DFT results

## tetragonal PdAgZn$_{2}$ (P4/mmm)
PBEsol results
cell volume per atom: 14 Å^3/atom

## tetragonal IrCoGe$_{4}$ (P4/mmm)
r2SCAN+rVV10 results
cell volume per atom: 16 Å^3/atom